Calculated properties

formula	functional	remark	result
α-B6O(10-11)/cubic GeTe(100)	r2SCAN+rVV10	-	work of separation per unit area 2.16 J/m2; shortest interatomic distance across the interface 1.97 angstrom; interfacial dipole 1.19 eV
tetragonal AgInS2(101)/δ-ZnCl2(010)	r2SCAN+rVV10	-	work of separation per unit area 0.66 J/m2; shortest interatomic distance across the interface 2.23 angstrom; interfacial dipole -0.33 eV
F-43m AlAs(110) on F-43m GaN(110)	r2SCAN+rVV10	-	work of separation per unit area 1.75 J/m2; shortest interatomic distance across the interface 1.85 angstrom; interfacial dipole 0.18 eV
C15 ZrW2(110)/SiC(110) (F-43m)	r2SCAN+rVV10	this method failed a lab check: work of separation	work of separation per unit area 4.57 J/m2
cubic PbS(100)/cubic BP(110)	r2SCAN+rVV10	-	work of separation per unit area 0.59 J/m2; shortest interatomic distance across the interface 1.94 angstrom; interfacial dipole -1.04 eV
Chevrel-phase Mo3Te4(10-11)/rhombohedral ZnPtF6(01-12)	r2SCAN+rVV10	this method failed a lab check: work of separation	work of separation per unit area 0.57 J/m2
monoclinic Bi2Se3O10(11-1)/monoclinic ZrO2(110)	r2SCAN+rVV10	-	work of separation per unit area 1.21 J/m2; shortest interatomic distance across the interface 2.08 angstrom; interfacial dipole 0.58 eV
R-3c TeO3(10-11) on Pmc21 AlGaN2(010) [wurtzite (10-10)]	r2SCAN+rVV10	-	work of separation per unit area 2.11 J/m2; shortest interatomic distance across the interface 1.48 angstrom; interfacial dipole 2.97 eV
Cu(111) on TaN-terminated TaN(0001) (ε-TaN type)	r2SCAN+rVV10	-	interface separation energy 2.08 J/m2; work of adhesion (capped at twice the metal surface energy) 2.08 J/m2; Young's contact angle 83 degrees; interlayer distance at the interface 2.02 angstrom
Fm-3m MgS(100) on F-43m AlSb(110)	r2SCAN+rVV10	-	work of separation per unit area 0.25 J/m2; shortest interatomic distance across the interface 2.44 angstrom; interfacial dipole -0.65 eV
Fd-3m Si(110) on P-4m2 HgCdTe2(100) [zincblende (110)]	r2SCAN+rVV10	-	work of separation per unit area 1.47 J/m2; shortest interatomic distance across the interface 2.42 angstrom; interfacial dipole 0.54 eV
hexagonal CuAlO2(10-10)/orthorhombic GeS(100)	r2SCAN+rVV10	-	work of separation per unit area 0.42 J/m2; shortest interatomic distance across the interface 2.75 angstrom; interfacial dipole -0.07 eV